[r2SCAN+D3(BJ)] bismuth telluride, Vac_{Bi}^{0} (5-fold site) in a sheet, calculated in a cell of 30 atoms: calculated widest gap near the Fermi level = 0.628 eV, calculated gap between filled and empty levels = 0.628 eV